compound; symmetry; method; polycrystalline shear modulus in the Voigt-Reuss-Hill approximation [GPa]; Young's modulus (Voigt–Reuss–Hill average) [GPa]; ν (Hill average); vL (polycrystal) [km s⁻¹]; isotropic aggregate VS [km s⁻¹]; Debye characteristic temperature from elastic data [K]
Ag2HgSiS2Se2; Fmm2; DFT-PBEsol; 16.28; 44.86; 0.378; 3.743; 1.658; 194.9